First-principles data

| formula | space group | case | functional | defect formation enthalpy ΔHf [eV] |
|---|---|---|---|---|
| orthorhombic BeCN2 | Pmma | neutral Be-site vacancy (V_Be), Be-rich | DFT-r2SCAN | 2.9 |
| orthorhombic Ni3Co7 | Amm2 | neutral Ni-site vacancy (V_Ni), Ni-rich | DFT-r2SCAN | 1.7 |